Task: estimate the DFT (r2SCAN) result for intermetallic Ti4FeRu [Amm2, No. 38].
Answer: ρλ along the worst axis 35.7 ×10⁻¹⁶ Ω m²

Q: What does DFT (r2SCAN) give for HfNb4Sb4 [I4/m]?
A: The ρλ along the worst axis is 39.9 ×10⁻¹⁶ Ω m².